Computed values

Crystal, Space group, System, Method, Remark, Result
GaLuLa6O, F-43m, -, SevenNet-0 (machine-learned potential), without LO-TO splitting, ω_max(Γ) 131 cm^-1
K2Se5, C2/m, at 1 GPa, MGGAC, -, me* 0.54 mₑ
rubidium dibromoiodide, R-3m, "ε_[0001] = -1.2%, uniaxial", hybrid DFT (HSE06), -, computed Eg 3.09 eV
HgNiLa2O6, R-3, -, rSCAN, -, computed Eg 1.10 eV